Al₂CuMo (space group P4/mmm, #123), neutral Cu-site vacancy (V(Cu)), 32-atom cell | HSE06 (remark: doubtful) | cell spin magnetic moment 4.992 μ_B